Within r2SCAN+rVV10, a single Ru adatom on Cu(100) with 0.25 ML Au substituted into the top layer (remark: the adatom is metastable, as it's lower once it enters or rearranges the surface; the added element's arrangement is assumed) is found to have an adatom–Cu bond length (shortest) at the most stable site of 2.42 Å, an adsorption height at the most stable site, measured from the clean surface's topmost atom of 1.54 Å, a Bader charge at the lowest-energy site of 0.11 e and a magnitude of the adatom's Hirshfeld magnetic moment (spin only) at the lowest-energy site of 2.35 μB.